Calculated properties

| Formula | Space group | Case | observed | Method | Remark | Result |
|---|---|---|---|---|---|---|
| Ni4Ti4GeSi3 | No. 6 | - | - | DFT-PBEsol | - | lattice parameter a 6.119 Å; unit-cell edge length b 3.645 Å; c lattice constant 6.986 Å; mass per unit volume 6.214 g/cm³; ⟨d_NN⟩ 2.386 Å; interaxial angle β in the conventional cell 90.27 ° |
| MnNaK2F6 | No. 139 | ε_biax = -1.2% in the (001) plane | - | MACE-MPA-0 (machine-learned potential) | - | strain energy 1.229 meV atom⁻¹; average in-plane stress (σ_xx + σ_yy)/2 (tensile > 0) -1.093 GPa |
| NbYBa2O6 | No. 225 | ε_biax = -2% in the (111) plane | unstrained NbYBa2O6 (Fm-3m): static permittivity = 29 (ceramic, 300 K, at 4.9 GHz) | DFT-PBEsol | - | static dielectric constant ε_0 68.8 |
| Ga7AlP8 | P-4m2 | - | - | DFT-PBEsol | without LO-TO splitting | highest Γ-point phonon frequency 460 1/cm |